Calculated properties

1. ordered In₁.₅Ga₀.₅O₃ in #146, -2.4% biaxial strain in the (0001) plane: GW (G₀W₀@PBE) theoretical VBM–CBM gap 3.0 eV
2. ordered Ta₀.₂₅Nb₀.₇₅C in #156, on the lattice of TaNb3N4: PBEsol theoretical VBM–CBM gap 0.0 eV
3. TiPtS₄ in #10, on the lattice of TiPtSe4: PBE+D3(BJ) theoretical VBM–CBM gap 0.2 eV
4. Y2FeCo3B4 in C222, +3.6% uniaxial strain along [001]: vdW-DF theoretical VBM–CBM gap 0.0 eV
5. BaSrHf2O6 in Fm-3m: PBE theoretical VBM–CBM gap 3.6 eV
6. h-magnesia in #194, +1.5% uniaxial strain along [0001]: GW (G₀W₀@PBE) theoretical VBM–CBM gap 5.4 eV [observed: unstrained MgO (Fm-3m): band gap 7.67 eV (ground-state structure, not zinc-blende; at Γ)]
7. ordered W₀.₅Mo₀.₅Se₂, isolated sheet, +1.5% uniaxial strain along a shortest lattice vector: HSE06 theoretical VBM–CBM gap 2.1 eV
8. Fe₆TeSe₅ in #146, at 8 GPa: PBE theoretical VBM–CBM gap 0.0 eV